DFT results

Compound  Space group  Case  Method  Remark  Result
Ru(0001) (clean surface)  -  tricarbonyl(1,3-cyclohexadiene)ruthenium adsorbed on a full inhibitor layer of butylphosphonic acid (bound by BuPO3H2 → PC4H10O3* + ½ H2; 5.7 per nm²), less one molecule per cell,, 1.57 nm² supercell, gas pressure 10 Pa  transition-state theory on r²SCAN+rVV10  not checked against measurements; the reference layer relaxed to a lower form; with estimated vibrations  log10(θ) at adsorption-desorption equilibrium for the intact molecule, 250 °C, reactions ignored -9.5
zinc blende indium phosphide  -  As<sub>i</sub> center  G₀W₀@r²SCAN + r²SCAN+rVV10 relaxation energies  a lower state may be missing; a charge may not be stable; the guest may have taken a host atom's site; not converged with the cell's size; not checked against measurements  (+2/+1) level relative to the valence band maximum 0.24 eV
diamond cubic silicon  Fd-3m, No. 227  Sc<sub>Si</sub> center, N↑ − N↓ equivalent to 1 μB at q = 0 and 0 μB at q = -1  r²SCAN  such energies were too low in their lab check  vertical emission energy for radiative electron capture at charge state 0 0.40 eV; vertical photoionization energy for hole emission from charge state 0 0.37 eV
argon–krypton neutral-atom pair in isolation  -  state: lowest found, energy reference: free atoms  scalar-relativistic MP2  the same calculation in r2SCAN missed its lab check on noble gases' repulsion below 80 eV  interatomic potential at 1.5 Å 27.52 eV; interatomic potential at 1.6 Å 20.71 eV; interatomic potential at 1.8 Å 11.52 eV; interatomic potential at 2 Å 6.214 eV; interatomic potential at 2.2 Å 3.248 eV; interatomic potential at 2.4 Å 1.643 eV
LaAg2  Imma  r2SCAN structure, axes a < b < c  r²SCAN  -  ρ₀λ product along a (constant mean free path approximation) 12.9 ×10⁻¹⁶ Ω m²; b-axis ρ₀λ figure of merit in the constant-mean-free-path approximation 17.8 ×10⁻¹⁶ Ω m²; ρλ along the c axis at constant λ 15.1 ×10⁻¹⁶ Ω m²; ρλ product (constant mean free path, from the direction-averaged conductivity) 15.0 ×10⁻¹⁶ Ω m²
an isolated pair of neutral Ca and Sn atoms  -  lowest electronic state found, head-on collision, by centre-of-mass energy  scalar-relativistic r²SCAN  not checked against measurements  closest-approach distance at 1 eV 2.208 angstrom; closest-approach distance at 3 eV 2.034 angstrom; closest-approach distance at 10 eV 1.730 angstrom; closest-approach distance at 30 eV 1.442 angstrom; closest-approach distance at 100 eV 1.126 angstrom; closest-approach distance at 300 eV 0.845 angstrom
amorphous HfO<sub>2</sub> with 6.7×10¹⁴ OH/cm²  -  reaction [C5HF6O2]* + Hf(NMe2)4 → NMe2* + [C5HF6O2]Hf(NMe2)3* (Hf(NMe2)4 = tetrakis(dimethylamido)hafnium) at a full inhibitor layer of hexafluoroacetylacetone (enol) (bound by Hhfac + OH* → C5HO2F6* + H2O; 2.5 per nm²), 1.19 nm² supercell, gas pressure 10 Pa  transition-state theory on HSE06-D3(BJ)//r²SCAN+rVV10  not checked against measurements; from a constrained structure, not a true saddle; one patch of a glass that a learned potential made; with estimated vibrations  log10 of the rate constant from the adsorbed state in s⁻¹ at 250 °C -29.5
MoCl<sub>5</sub>(ads) → MoCl<sub>4</sub>(ads) + Cl(ads) on hexagonal MoSi<sub>2</sub>(10-11) (Si termination)  -  -  harmonic transition-state theory on optB88-vdW//rev-vdW-DF2  the same calculation in rev-vdW-DF2 missed its lab check on barriers; the surface itself rearranges; it probably has a faster way to split  log10 k<sub>f</sub>(200 °C) in s⁻¹ 10.5; log10 k<sub>f</sub>(300 °C) in s⁻¹ 11.0; log10 k<sub>f</sub>(400 °C) in s⁻¹ 11.3; log10(k<sub>rev</sub>/s⁻¹) at 300 °C, per site at unit coverages 5.1; log10 γ at 300 °C, γ = reaction probability per gas-surface collision 0.0
SiH<sub>3</sub>OC(CH<sub>3</sub>)(CHC(CH<sub>3</sub>)(O)) on the Si-terminated NiSi<sub>2</sub>(111) surface  -  -  RPBE//rev-vdW-DF2  the same calculation in rev-vdW-DF2 missed its lab check; a lower, chelated state may have been missed  adsorption energy E<sub>ads</sub> (negative = bound) -0.32 eV; formation energy w.r.t. CH<sub>4</sub>(g) + H<sub>2</sub>O(g) + SiH<sub>4</sub>(g) + H<sub>2</sub>(g) 5.89 eV
Mg/Zr co-substituted wurtzite AlN with cation-site fractions of 16.7% Mg and 16.7% Zr  -  (0001) film, ε<sub>xx</sub> = ε<sub>yy</sub> = +3%, single SQS cell (Al<sub>32</sub>Mg<sub>8</sub>Zr<sub>8</sub>N<sub>48</sub>), single ferroelectric domain  GGA-PBEsol  not checked against measurements  piezoelectric stress coefficient e<sub>33</sub> 3.70 C/m²; piezoelectric stress coefficient e<sub>31</sub> -0.67 C/m²; piezoelectric stress coefficient e<sub>15</sub> -0.12 C/m²; effective thin-film piezoelectric coefficient e<sub>31</sub>,f -3.97 C/m²
a stack of Al2O3 on Al0.25Ga0.75N(0001)  -  interface 1, the Ga face, (0001), of Al0.25Ga0.75N against Al2O3  HISS  one small model of the interface; the same calculation in HSE06 missed its lab check  height of the Al<sub>0.25</sub>Ga<sub>0.75</sub>N valence band maximum above that of amorphous Al<sub>2</sub>O<sub>3</sub> 0.44 eV; conduction band offset (CBO) of amorphous Al<sub>2</sub>O<sub>3</sub> relative to Al<sub>0.25</sub>Ga<sub>0.75</sub>N, positive if the amorphous Al<sub>2</sub>O<sub>3</sub> CBM is higher 1.47 eV
wurtzite AlN  P63mc  Si on Al's site, charge +1, no free-carrier scattering, 1e20 defects/cm³, averaged over directions  r²SCAN + T-matrix and Boltzmann transport  this method missed its lab check on dopants that give free carriers; the defect's scattering is probably a little low  lattice thermal conductivity at 300 K with defect scattering from force-constant changes only 306 W/m-K
W(110) (clean surface)  -  (cyclopentadienyl)tris(dimethylamido)hafnium adsorbed on a full inhibitor layer of benzotriazole (bound by benzotriazole → C6H5N3*; 2.0 per nm²), less one molecule per cell,, slab cell with a surface area of 1.48 nm²  optB88-vdW//r²SCAN+rVV10  not checked against measurements  energy change on adsorption of the intact molecule (negative if bound) -1.99 eV
gaseous Al(NCO)2⁺  -  singlet, cation of: bis(isocyanato)aluminium  ωB97X-D3(BJ)  -  Al–N distance (center to ligand) 1.672 angstrom; bond angle ∠(N–Al–N) 180 degrees
gas-phase reaction SnMe3(NHEt) → SnHMe3 + HN=CHMe  -  -  ωB97M(2)//PBE0-D3(BJ)  not checked against measurements  one-step enthalpy of the transition state relative to the reactants at 298 K 245.6 kJ mol⁻¹
gaseous PtCl  -  name: platinum monochloride  B2GP-PLYP-D3(BJ)//ωB97X-D3(BJ)  not checked against measurements; includes a large, rough spin-orbit shift  adiabatic ionization energy 9.54 eV; EA (vertical) 2.37 eV; AEA 2.37 eV; vertical photodetachment energy of the anion 2.38 eV
SiO<sub>2</sub> on 4H-SiC(0001) and (000-1)  -  Si atom (bonded to 2 O at 1.64 Å and 2 C at 1.88 to 1.91 Å; bonded to the added C; 1.2 Å into the amorphous SiO2 from the interface at the C face (000-1) of 4H-SiC) at interstitial C (charge 0; 2.2 Å into the amorphous SiO2 from the interface at the C face (000-1) of 4H-SiC) in a stack  HSE06  one small model of the interface; atoms move off their sites  ground-state IAO charge of Si 1.45 e
Sr-substituted polar orthorhombic Hf<sub>0.5</sub>Zr<sub>0.5</sub>O<sub>2</sub> with Sr on 3.12% of cation sites and 1.56% of the O sites vacant to compensate it  -  (001) film, in-plane biaxial strain -3%, a single quasi-random Zr<sub>16</sub>Hf<sub>15</sub>SrO<sub>63</sub> configuration  r²SCAN  not checked against measurements  one third of the trace of the static dielectric tensor at fixed strain 21.7; static dielectric constant perpendicular to the film plane at constant strain 24.5; mean optical dielectric constant 4.85; ε<sub>a</sub> at fixed strain (static, long axis) 18.8; low-frequency dielectric constant along [010], clamped cell 21.7; static dielectric constant parallel to the polarization axis c at constant strain 24.5
the reaction Rh(cyclo[CCHCHCHCH])(C2H4)2* → Rh(C2H4)2* + cyclo[CCHCHCHCH]* on Al/Rh-terminated RhAl(110)  -  -  rev-vdW-DF2  this method missed its lab check  activation energy from the adsorbed reactant 0.43 eV
the transition state in the aqueous cleavage of the Si-O bond of Si(OSiH3)2(CH3)-OSiH3 (a cluster model of a low-k organosilicate) by water (helped by HF)  -  3 further explicit waters, etchant at 1 mol/L, direct path with no adduct; at this point: Si-O forms, Si-O breaks and 5 H transfers  ωB97M-V/SMD//B3LYP-D4  -  Wiberg bond order between the central Si and the leaving O 0.43; IAO charge on the central Si atom 1.76 e; IAO charge on the leaving O -0.92 e; Wiberg bond order (WBO) of the forming silicon–oxygen bond 0.42
the aqueous cleavage of the Si-N bond of SiF3-N(SiH3)2 (a cluster model of silicon nitride) by water (helped by H3PO4)  -  3 further explicit waters, etchant at 1 mol/L, an alternative to the lowest path found, associative path  ωB97M-V/C-PCM//B3LYP-D4  this method missed its lab check; ωB97M-V's Si-N barriers are far below those from measured etch rates  activation free energy at 25 °C (largest rise from the reactants or any earlier minimum) 67.5 kJ mol⁻¹
third transition state in the aqueous cleavage of the Si-Si bond of Si(SiH3)(OH)2-SiH3 (a cluster model of silicon) by NH2O⁻  -  3 further explicit waters, etchant at 1 mol/L, associative path; at this point: H transfer  ωB97M-V/SMD//B3LYP-D4  -  IAO charge on the central Si atom 1.50 e; IAO charge on the leaving Si -0.06 e
rutile TiO2 with 2 Al for Ti and 1 O vacancy in 16 formula units  -  lowest arrangement found, (101) film at 0% biaxial strain, space group Fmm2, the ideal rutile cell's axes, single domain at 0 K and fixed strain  LDA  the same calculation in r2SCAN+rVV10 missed its lab check; functionals give different space groups; for one orientation of the dopants; the cell is polar, so this may be a frozen ferroelectric's response; undoped rutile TiO2 comes out much too soft  lowest principal static k-value 60.1; middle eigenvalue of the static dielectric tensor 102; max. principal static k-value 432
the reaction C2H4* → CH2CH* + H* on Al/Ni-terminated NiAl(110) precovered with 6.4 Al(CH3) per nm²  -  0.94 nm² cell  optB88-vdW//rev-vdW-DF2  the same calculation in rev-vdW-DF2 missed its lab check on clean surfaces' barriers; the layer rearranges into a higher form than its reference, and a lower one may exist; only an estimate, as no saddle converged  activation energy from the adsorbed reactant 1.58 eV; reverse activation energy relative to the separately adsorbed products 0.69 eV; saddle-point energy with respect to the gaseous reactant 1.37 eV